DFT results

A (001)-oriented surface of monoclinic Sc15Zr21B4C36 (Cm) was studied in RPBE (remark: on the second side of (001), O next to Sc, H to C), where its energy of H2O's fragments side by side in RPBE equals -1.11 eV.
A (001)-oriented surface of orthorhombic ordered CsPt2Ge1.5Si0.5 (Amm2) was studied in RPBE (remark: on the second side of (001), O next to Cs and Ge, H to Pt), where its energy of H2O's fragments side by side in RPBE equals 0.86 eV.
A (110)-oriented surface of cubic Rh3Cd2P (P4132) was studied in RPBE (remark: on (110), O next to Cd and Rh, H to Rh), where its energy of H2O's fragments side by side in RPBE equals -0.21 eV.